{"formula": "Ba2Rh3Ga", "sg": "#166", "xc": "DFT (r2SCAN)", "formation energy [eV/atom]": -0.39}
{"formula": "NaLaS2", "sg": "#65", "xc": "DFT (r2SCAN)", "formation energy [eV/atom]": -2.11}